wurtzite GaN (P63mc) / r2SCAN+D4 / highest zone-centre mode frequency (LO/TO splitting included) 747 cm-1; vs experimental value: zone-centre LO phonon 745 cm⁻¹ (wurtzite, single crystal, E1, Raman)
B3 AlSb / LDA / highest zone-centre mode frequency (LO/TO splitting included) 333 cm-1 / LO phonon frequency at Γ 333 cm-1; vs experimental value: zone-centre LO phonon 339.6 cm⁻¹ (Raman)
greenockite (CdS) / r2SCAN+rVV10 / highest zone-centre mode frequency (LO/TO splitting included) 300 cm-1; vs experimental value: zone-centre LO phonon 319 cm⁻¹ (wurtzite, infrared lattice spectra)
monoclinic CuO (C2/c) / vdW-DF3-opt2 (remark: the same as without the splitting, since it is a metal in vdW-DF3-opt2) / highest zone-centre mode frequency (LO/TO splitting included) 528 cm-1
rock-salt YbS (Fm-3m, cubic) / AM05 (remark: the same as without the splitting, since it is a metal in AM05) / highest zone-centre mode frequency (LO/TO splitting included) 237 cm-1; vs experimental value: zone-centre LO phonon 272 cm⁻¹ (300 K)
cubic ZnSe / PBEsol / highest zone-centre mode frequency (LO/TO splitting included) 246 cm-1 / LO phonon frequency at Γ 246 cm-1; vs experimental value: zone-centre LO phonon 250 cm⁻¹ (zincblende)
B1 NbC / vdW-DF3-opt2 (remark: the same as without the splitting, since it is a metal in vdW-DF3-opt2) / highest zone-centre mode frequency (LO/TO splitting included) 532 cm-1
1T-PtS2 (P-3m1) / PBE0 (remark: it relaxed far from the starting structure) / highest zone-centre mode frequency (LO/TO splitting included) 352 cm-1
TbMnO3 (Pnma) / PBE / highest zone-centre mode frequency (LO/TO splitting included) 656 cm-1
Nb2Bi2SrO9 (Cmc2_1, orthorhombic) / PBE+D3 / highest zone-centre mode frequency (LO/TO splitting included) 861 cm-1
MnWO4 (P2/c) / r2SCAN (remark: with HSE06's ε∞) / highest zone-centre mode frequency (LO/TO splitting included) 879 cm-1
CdSiP2 (I-42d, tetragonal) / BLYP / highest zone-centre mode frequency (LO/TO splitting included) 452 cm-1
α-Sn (Fd-3m, cubic) / vdW-DF2 (remark: the same as without the splitting, since it has no polar mode) / highest zone-centre mode frequency (LO/TO splitting included) 153 cm-1; vs experimental value: zone-centre LO phonon 6 THz, or 200 cm⁻¹ (α, 90 K, inelastic neutron scattering)
covellite CuS (P6_3/mmc, hexagonal) / rev-vdW-DF2 (remark: the same as without the splitting, since it is a metal in rev-vdW-DF2) / highest zone-centre mode frequency (LO/TO splitting included) 429 cm-1
Si-I / r2SCAN / highest zone-centre mode frequency (LO/TO splitting included) 518 cm-1; vs experimental value: zone-centre LO phonon 520 cm⁻¹ (Raman scattering)
rock-salt EuS (Fm-3m) / vdW-DF-cx (remark: the same as without the splitting, since it is a metal in vdW-DF-cx) / highest zone-centre mode frequency (LO/TO splitting included) 221 cm-1; vs experimental value: zone-centre LO phonon 278 cm⁻¹ (cubic, 2 K, IR measurement)
1T-ZrSe2 (P-3m1, trigonal) / BLYP (remark: it relaxed far from the starting structure) / highest zone-centre mode frequency (LO/TO splitting included) 235 cm-1
gahnite (Al2ZnO4) / r2SCAN0 / highest zone-centre mode frequency (LO/TO splitting included) 862 cm-1
beta-PbF2 / PBE0 / highest zone-centre mode frequency (LO/TO splitting included) 326 cm-1 / LO phonon frequency at Γ 326 cm-1; vs experimental value: zone-centre LO phonon 337 cm⁻¹ (β)
Ru2USi2 (I4/mmm, tetragonal) / LDA (remark: the same as without the splitting, since it is a metal in LDA) / highest zone-centre mode frequency (LO/TO splitting included) 475 cm-1
zinc-blende GaP (F-43m, cubic) / revPBE+D3 / highest zone-centre mode frequency (LO/TO splitting included) 401 cm-1 / LO phonon frequency at Γ 401 cm-1; vs experimental value: zone-centre LO phonon 403 cm⁻¹ (300 K, Raman)
ZnWO4 (P2/c) / r2SCAN / highest zone-centre mode frequency (LO/TO splitting included) 911 cm-1
tetragonal BiOCl (P4/nmm) / PBE+D3 / highest zone-centre mode frequency (LO/TO splitting included) 516 cm-1
wurtzite BeO (P6_3mc, hexagonal) / r2SCAN / highest zone-centre mode frequency (LO/TO splitting included) 1106 cm-1; vs experimental value: zone-centre LO phonon 32.7 THz, or 1090 cm⁻¹